Calculated properties

(0 0 1) CsUVO6 surface (P21/c), terminated by O over O and U; DFT (r2SCAN); E − E_VBM of occupied surface states: 0.20 eV; directionally averaged tensile surface stress: 0.1 N/m
laurite (RuS2), substitutional oxygen impurity at the sulfur site, in the growth that favours it most; r²SCAN with HSE06 band edges; formation energy E_f of the defect with charge +2 for a Fermi level at the top of the valence band: 0.61 eV; formation energy E_f of the defect with charge 0 for a Fermi level at the top of the valence band: 1.02 eV; formation energy E_f of the defect with charge -1 for a Fermi level at the top of the valence band: 3.36 eV